Within r²SCAN+rVV10 with HSE06 band edges, Fm-3m MgO(100) on F-43m AlSb(100), fit 2 is found to have a valence offset (film less substrate) of -3.60 eV and a conduction offset (film less substrate) of 1.54 eV.

In0.9375Ga0.0625As/AlAs0.875Sb0.125 on In0.625Al0.375As(001) was studied in HSE06+SOC, where its electron barrier from the first layer into the second equals 0.841 eV, its hole barrier from the first layer into the second equals 0.290 eV, its theoretical first layer's gap equals 0.341 eV and its theoretical second layer's gap equals 1.47 eV.

Sr₄Cd₄SbAs₃F₄ in P4mm, #99 was studied in r²SCAN+rVV10, where its shear modulus equals 29 GPa and its Young's modulus equals 73 GPa.

Within PBEsol, Ir₄Zn₂GaAl in P4/mmm, #123 is found to have a net magnetic moment of 0.00 μB/atom.

the Ni(001)–baddeleyite-structured HfO₂(001) interface was studied in r²SCAN+rVV10, where its spacing equals 1.50 Å.

Within r2SCAN, Cs₃LiGe₉ in P4, #75 is found to have a volume of 38.2 Å³/atom.

Within r2SCAN, Na2Bi2ZrTi3O12 in P4 is found to have a volume of 11.9 Å³/atom.

Within r²SCAN+rVV10, La₅Si₃Br in P6₃/mcm, #193 is found to have a formation energy of -0.95 eV/atom.

Ti(0001) (P6₃/mmc)/GaS(0001) (P6₃/mmc) was studied in r²SCAN+rVV10 with HSE06 band edges (remark: this method failed a lab check: a barrier's change between two metals on one substrate), where its electron barrier equals 1.41 eV and its hole barrier equals 0.870 eV.

Within r²SCAN+rVV10, the Ce(111)–YF₃(111) interface is found to have a spacing of 1.81 Å.

Within r²SCAN+rVV10, the KMgF₃(100) (Pm3̄m)/CaHI(001) (P4/nmm) interface is found to have a work of separation of 0.278 J/m², a shortest distance across of 3.19 Å and an interface dipole of 0.352 eV.

Pnma YCrO3(110) on R-3c Ga2O3(10-11) was studied in r²SCAN+rVV10, where its work of separation equals 2.84 J/m², its shortest distance across equals 1.84 Å and its interface dipole equals -1.36 eV.